Calculated properties

the second transition state in the aqueous cleavage of the Ge-O bond of Ge(OH)3-OSiH3 (a cluster model of SiGe's oxide) by water, 1 further explicit water, in pure water, associative path; at this point: Ge-O breaks and 2 H transfers
functional: B3LYP-D4/C-PCM
Ge-O distance (bond to the leaving group): 1.933 Å
magnitude of the imaginary frequency: 375 cm-1

second transition state in the aqueous cleavage of the Ge-O bond of Ge(GeH3)2(OH)-OGeH3 (a cluster model of germanium's native oxide) by acid hydrolysis with H3O⁺, 3 further explicit waters, etchant at 1 mol/L, associative path; at this point: Ge-O breaks and H transfer
functional: B3LYP-D4/C-PCM
Ge-O distance (bond to the leaving group): 2.660 Å
magnitude of the imaginary frequency: 549 cm-1

first intermediate along the pathway for F⁻-induced breaking of the Ge-O bond of Ge(OH)-OGeOH in water, with Ge(OH)-OGeOH as a GeO cluster model, 3 further explicit waters, etchant at 1 mol/L, associative path; at this point: adduct
functional: B3LYP-D4/C-PCM
Ge-O distance (bond to the leaving group): 1.883 Å

the third intermediate in the aqueous cleavage of the Ge-O bond of Ge(OH)3-OGe(OH)3 (a cluster model of GeO2) by H3PO4, 1 further explicit water, etchant at 1 mol/L, associative path; at this point: adduct
functional: B3LYP-D4/C-PCM
Ge-O distance (bond to the leaving group): 2.149 Å

protolytic elimination of H$_2$ from GeH$_4$ + H$_2$O$_2$ to form GeH$_3$OOH in the gas phase
functional: ωB97X-D3(BJ)
Ge-O distance (new bond in the first product): 1.81 Å
Ge-O Mayer bond order (new bond in the first product): 0.97
Hirshfeld charge on the Ge in the first product: 0.37 e
H-H distance (new bond in the second product): 0.76 Å
H-H Mayer bond order (new bond in the second product): 1.00

second transition state in the aqueous cleavage of the Ge-O bond of Ge(GeH3)2(OH)-OGeH3 (a cluster model of germanium's native oxide) by H3PO4, 3 further explicit waters, etchant at 1 mol/L, associative path; at this point: H transfer
functional: B3LYP-D4/C-PCM
Ge-O distance (bond to the leaving group): 1.873 Å
magnitude of the imaginary frequency: 482 cm-1

IM3 of F⁻-mediated Ge-O bond scission in the Ge(OGeH$_3$)$_2$(OH)-OGeH$_3$ cluster (GeO$_2$ model) in aqueous solution, 3 further explicit waters, etchant at 1 mol/L, associative path; at this point: adduct
functional: B3LYP-D4/C-PCM
Ge-O distance (bond to the leaving group): 2.242 Å
Ge-F distance (new bond): 1.853 Å
angle between the new bond and the bond to the leaving group: 172 degrees

first intermediate in the aqueous cleavage of the Ge-O bond of Ge(OH)-OGeOH (a cluster model of GeO) by acid hydrolysis with H$_3$O⁺, 3 further explicit waters, etchant at 1 mol/L, associative path; at this point: adduct
functional: B3LYP-D4/C-PCM
Ge-O distance (bond to the leaving group): 1.859 Å

fifth transition state in the aqueous cleavage of the Ge-O bond of Ge(OH)F2-OSiH3 (a cluster model of SiGe's oxide) by H3PO4, 3 further explicit waters, etchant at 1 mol/L, associative path; at this point: Ge-O breaks
functional: B3LYP-D4/C-PCM
Ge-O distance (bond to the leaving group): 2.809 Å
magnitude of the imaginary frequency: 88 cm-1